Simulation summary

## GaVSe4 (P-1)
LDA results
magnetic moment: 0.00 μB/atom

## C16H28CuN2O2 (C2/c)
vdW-DF-cx results
magnetic moment: 0.02 μB/atom

## ScNiSb (F-43m), on the lattice of LuNiSb
AM05+U results
magnetic moment: 0.00 μB/atom

## AgNiF4 (P21/c), spins up-down-up-down
HSE06 results
magnetic moment: 0.00 μB/atom